At the r²SCAN on r²SCAN+rVV10 geometries level, an O atom (in C13H17O4Zr; bonded to C and O; accepting an H bond from O; one of 2 alike) of the adsorbed product of the step O-Zr(MeCp)2(OMe)* + O3 → O-Zr(MeCp)(OMe)(MeCpO3)* (earlier: Zr(MeCp)2Me(OMe) binds at O-H and loses Me as CH4) on low-cristobalite SiO2 (101) facet terminated by single silanols at 4.9/nm² (adsorbed at an areal density of 0.61/nm²) (remark: the product may have lower forms) shows a Bader charge on O in the ground state of -0.58 e. At the rev-vdW-DF2 level, the elementary step HCHO(ad) → CH2(ad) + O(ad) on acac-modified Ru(0001) (ligand density 2.5 nm⁻²) (1.59 nm² cell, acac: acetylacetonate) (remark: this method missed its lab check on clean surfaces' barriers; the barrier may be too high, as the path starts above the reactants' lowest state; the clean surface's cell may differ in width) shows a difference in gas-referenced transition-state energy between the covered and clean surfaces (covered − clean) of 0.16 eV. According to r²SCAN on HSE06 geometries, a gallium atom occupying a tin lattice site neighboring a niobium atom occupying a tin lattice site in rutile SnO2 (P4_2/mnm) (charge +1, spin 1/2, about Cs symmetry, nucleus: Sn with 6 O at 2.02 to 2.21 Å, 2.21 Å from the atom with the most spin, mean of 2 alike) has a ∫(ρ↑ − ρ↓) dV over the atom's Voronoi cell of -0.007 electrons. At the rev-vdW-DF2 level, Si2H6 adsorbed on a silicon-terminated Mo3Si(110) slab precovered with 5.9 iodine atoms per nm² (in-plane cell area 1.35 nm²) (remark: this method missed its lab check on clean surfaces; it may split as it lands) shows a chemisorption or physisorption energy (negative if bound) of -0.26 eV. According to LAK ΔSCF on r²SCAN geometries, a Zn atom (neighbours O at 1.87, 1.89 and 2.01 Å; nearest metal Zn at 3.18 Å; 2.47 Å from the defect) at an O vacancy (charge +2; the missing O was bonded to 1 In, 1 Ga and 2 Zn; nearest metals Ga at 2.3 Å, Zn at 2.3 Å, Zn at 2.5 Å, In at 2.6 Å and Zn at 3.1 Å) in a-InGaZnO (In:Ga:Zn = 3:2:1) (remark: not checked against measurements; a learned potential made the glass; without the cell's charged background, about 0.2 eV higher per unit of positive charge) has an E_B(Zn 2p) − ⟨E_B(Zn 2p, defect-free film)⟩ of 0.80 eV. According to r²SCAN on r²SCAN+rVV10 geometries, intact adsorbed HCOOH on clean Al(111) surface (adsorbed at an areal density of 0.91/nm²) has a Φ (with adsorbate) of 3.85 eV. According to r²SCAN, iodine trapped by the titanium vacancy in TiAl3 (I4/mmm) (I coordinated by 3 Ti and 9 Al, one Al displaced from its site onto the Ti sublattice, vacancy formation energy included, I from HI with H2 as by-product, removed Ti referenced to elemental Ti) (remark: not checked against measurements) has a dissolution energy neglecting zero-point vibrations of 4.79 eV and an E_sol (with ZPE) of 4.81 eV. According to LDA, antipolar orthorhombic (Pbca) HfO2 with Na on 6.25% of the cation sites and compensating vacancies on 4.69% of the O sites (stress-free, one quasi-random Hf30Na2O61 cell) (remark: not checked against measurements) has a minimum pseudocubic lattice parameter of 4.945 angstrom, an intermediate pseudocubic lattice parameter of 5.050 angstrom and a longest pseudocubic lattice parameter of 5.168 angstrom.